Calculated properties

a mean-field microkinetic model on rev-vdW-DF2 (worse than guessing on published processes) predicts that thermal ALD of Cu on Cu(111) from Cu(P(CH3)3)Cp, then O2, then NH3 (doses: 10 Pa for 2 s then 100 Pa for 10 s then 100 Pa for 10 s, with 5 s purges) (remark: this model missed its lab check; the precursor already loosens a ligand as it lands; the model has no sink for the precursor's carbon, so any that stays limits growth; saturation is unsure, as dense layers rebuild the surface; self-limited growth) has a net Cu growth per cycle (400 °C) of 2.9 atoms/nm².